DFT results

2H-moly disulfide, neutral Mo vacancy, 24-atom cell; r²SCAN+rVV10 (remark: doubtful: the moment doesn't fit the electron count, so bands are partly filled on this k-mesh); total spin moment per cell 1.896 μB; maximum atom-resolved spin moment 0.221 μB
cubic SrTiO3 (Pm-3m), In substituting for Ti, 25% In; PBE+U (remark: doubtful); total spin moment per cell 0.235 μB; maximum atom-resolved spin moment 0.024 μB
H6Na2O10SSe (P1, #1), lead on the sodium site (site 1 of 2), 1 in 4; LDA; total spin moment per cell 1 μB; maximum atom-resolved spin moment 0.312 μB
Hf$_3$Ge$_3$N$_8$ (R3), neutral N vacancy (next to 1 Ge and 2 Hf), 28-atom cell; PBEsol; total spin moment per cell 1 μB; maximum atom-resolved spin moment 0.251 μB
WMoSe3Te (P3m1), Ta substituting for W, 1 in 4; PBEsol (remark: doubtful); total spin moment per cell 0.458 μB; maximum atom-resolved spin moment 0.062 μB
rutile-type silicon(IV) oxide, neutral Si vacancy, 48-atom cell; rev-vdW-DF2 (remark: doubtful: the moment doesn't fit the electron count, so bands are partly filled on this k-mesh); total spin moment per cell 2.939 μB; maximum atom-resolved spin moment 0.335 μB
AlB3N2P2 (Cm), neutral P vacancy (3-fold site), 32-atom cell; LDA (remark: doubtful); total spin moment per cell 0.004 μB; maximum atom-resolved spin moment 0.000 μB
sodium chromium oxide (NaCrO$_2$) (C2/m), Sr atom occupying a Na lattice site, 1 in 8; PBE (remark: doubtful: the moment doesn't fit the electron count, so bands are partly filled on this k-mesh); total spin moment per cell 0.869 μB; maximum atom-resolved spin moment 2.837 μB